[HSE] ordered Sn0.25Ge0.3125Si0.4375 (P3m1), neutral Si monovacancy (site 2 of 7), periodic cell with 48 atoms: computed gap between filled and empty levels = 0.000 eV, largest spin moment on one atom = 0.000 μB
[rMS-RPBEl] Ag3CuIn4Te8 (P-4), substitutional Bi impurity at the Te site (next to 1 Ag, 1 Cu and 2 In), site fraction 1/16: computed gap between filled and empty levels = 0.000 eV
[DD-r2SCANH] trigonal KLiSO4, substitutional Zn impurity at the Li site, site fraction 1/6: computed gap between filled and empty levels = 4.676 eV, net spin moment of the cell = 1 μB, largest spin moment on one atom = 0.323 μB
[CAM-B3LYP] Li2SnGeS4 (Cm), substitutional Sb impurity at the Ge site, site fraction 1/4: computed gap between filled and empty levels = 3.476 eV, net spin moment of the cell = 1 μB, largest spin moment on one atom = 0.289 μB